## monoclinic PbSeO₄
r2SCAN meta-GGA results
square root of the a-axis mean-square displacement of O at 298 K: 0.131 Å
O rms displacement from equilibrium along b, ⟨u_b²⟩^(1/2), at 298 K: 0.137 Å
root mean square atomic displacement (O, ∥ c, 298 K): 0.131 Å

## PrOBr in P4/nmm
r2SCAN+rVV10 results
root mean square atomic displacement (Pr, ∥ c, 298 K): 0.092 Å
rms vibrational amplitude of praseodymium in a direction perpendicular to c at 298 K: 0.070 Å
root mean square atomic displacement (O, ∥ c, 298 K): 0.101 Å
rms vibrational amplitude of oxygen in a direction perpendicular to c at 298 K: 0.075 Å
root mean square atomic displacement (Br, ∥ c, 298 K): 0.103 Å
rms vibrational amplitude of bromine in a direction perpendicular to c at 298 K: 0.104 Å

## AuGaSe₂ in Cc
r2SCAN+rVV10 results
square root of the a-axis mean-square displacement of Se at 298 K: 0.106 Å
Se rms displacement from equilibrium along b, ⟨u_b²⟩^(1/2), at 298 K: 0.113 Å
root mean square atomic displacement (Se, ∥ c, 298 K): 0.116 Å

## CuPdTeO₆ in C2/c
r2SCAN meta-GGA results
square root of the a-axis mean-square displacement of Cu at 298 K: 0.095 Å
Cu rms displacement from equilibrium along b, ⟨u_b²⟩^(1/2), at 298 K: 0.069 Å
root mean square atomic displacement (Cu, ∥ c, 298 K): 0.089 Å
square root of the a-axis mean-square displacement of Pd at 298 K: 0.055 Å
Pd rms displacement from equilibrium along b, ⟨u_b²⟩^(1/2), at 298 K: 0.055 Å
root mean square atomic displacement (Pd, ∥ c, 298 K): 0.067 Å